DFT results

* amorphous SiO2 with 4.1 OH/nm², band of the bend of OH bonded to Si (mixed with the Si-O stretch of OH bonded to Si; motion of the slab's own bonds; the 3rd highest in wavenumber of 3 such; one mode per cell) at the reacting site before the step O-H* + Si(nPr)(OMe)3 → O-Si(nPr)(OMe)2* + MeOH, simulation cell of 1.5 nm²: r2SCAN+rVV10 (remark: not checked against measurements; one small patch, and a learned potential made the glass; less sure, as it couples to atoms that were held) infrared intensity (per cell, field normal to the surface) 21 km/mol
* Si(100)-(2×1), with one H on each dimer atom, band of the rock of CH3 bonded to Al (the 2nd highest in wavenumber of 3 such; 2 modes per cell) at the reacting site after the step Si-H* + AlMe3 → Si-AlMe2* + CH4, 1.2 nm² cell: r2SCAN+rVV10 (remark: not checked against measurements; this method's intensities are noisy on Si and Ge, and weak ones by twofold or more; the product may have lower forms) infrared intensity (per cell, field normal to the surface) 0.1 km/mol
* β-Si3N4(0001) with 6.0 NH2 and 6.0 NH per nm², band of the bend of NH bonded to two Si (3 modes per cell) at the reacting site before the step N-H* + Hf(OMe)4 → N-Hf(OMe)3* + MeOH, 1.5 nm² cell: DFT-PBEsol (remark: not checked against measurements) infrared intensity (per cell, field normal to the surface) 30 km/mol